Calculations on the etch step (*O)3SiCl + HF(g) + H2O(g) → (*O)3SiF + HCl(g) + H2O(g) (HF replacing Cl, with H2O as the proton's relay) on α-cristobalite SiO2(101) with 4.9 Cl per nm² (1.63 nm² cell) with HSE06-D3(BJ)//r2SCAN+rVV10 (remark: r2SCAN+rVV10 missed its lab check on barriers; a higher saddle may lie on the way) yield an activation barrier (from the adsorbed state) of 0.86 eV, a transition-state energy (relative to the separated reactants) of 0.15 eV and a reverse barrier (from the adsorbed products) of 1.16 eV.

With HSE06-D3(BJ)//r2SCAN+rVV10, we obtain for the etch step (*Si)Si(OH)3 + HCl(g) → *SiH + SiCl(OH)3(g) (HCl breaking the last Si-Si back bond) on H-covered Si(111) with one adatom bound to each topmost Si (simulation box with 1.15 nm² in-plane area) (remark: r2SCAN+rVV10 missed its lab check on barriers) an activation barrier (from the adsorbed state) of 1.38 eV, a transition-state energy (relative to the separated reactants) of 0.99 eV and a reverse barrier (from the adsorbed products) of 1.93 eV.